Computed values

crystal; space group; system; functional; remark; result
normal Si–Si bond in the vicinity of the Si(110)-SiO2 interface (model no. 2); -; 1.8 Å into the Si from interface 2, at a site bonded to 1 O + 3 Si; HISS; "one site in one model; shallow levels aren't counted"; thermodynamically stable charge state across the entire band gap of Si 0.00 e
CoAl; Pm-3m; free-standing 1.2 nm thick (110) film, 6 atomic layers; GGA-PBEsol; -; "relaxed interlayer spacing d_1,2 (layers numbered from the top) 2.011 Å; relaxed interlayer spacing d_2,3 (layers numbered from the top) 1.990 Å; relaxed interlayer spacing d_3,4 (layers numbered from the top) 1.996 Å"